First-principles data

Crystal	Space group	Case	Functional	Remark	Hole eff. mass (directional harmonic avg.) [mₑ]
AsB<sub>5</sub>P<sub>2</sub>Sb<sub>2</sub>	No. 44	-	vdW-DF	-	0.249
Mn<sub>3</sub>O<sub>6</sub>W	No. 148	ε_[11-20] = -1%, uniaxial	rSCAN	not the ground state; doubtful	2.233
Xe	No. 225	pressurized to 4.5 GPa	revTPSS	-	0.805
CuO<sub>6</sub>Y<sub>3</sub>	No. 2	-	r²SCAN	doubtful	1.409
BiCl<sub>6</sub>Li<sub>2</sub>Tl	No. 148	-	GLLB-SC	-	0.991
orthorhombic AlKO<sub>2</sub>	-	ε<sub>biax</sub> = -0.8% in the (001) plane	r²SCAN	doubtful	3.562
S<sub>2</sub>SeTe<sub>3</sub>Zn<sub>6</sub>	No. 1	-	BEEF-vdW	-	0.270
C<sub>4</sub>H<sub>10</sub>Se	No. 1	-	rVV10	-	4.894
AsS<sub>6</sub>Sb<sub>3</sub>	No. 11	-	r²SCAN+D3(BJ)	-	0.560
Sr2AlNbO6	Fm-3m	+3% biaxial strain in the (001) plane	AM05	doubtful	1.195
Li8Se3SO16	P2	-	GGA-PBEsol	doubtful	6.206
YGaN2	P3m1	-	DFT-LDA	-	2.056
CO<sub>2</sub>	No. 136	pressurized to 0.5 GPa	DFT-LDA	doubtful	2.646
Al<sub>2</sub>STe<sub>2</sub>	No. 44	-	BLYP	doubtful	0.831
CCuN	No. 183	-	BLYP	doubtful: it relaxed to a cell whose proportions differ from the given one's by over 8%	3.247
Al4SnSb2Se	I-42m	-	SCAN+rVV10	-	0.268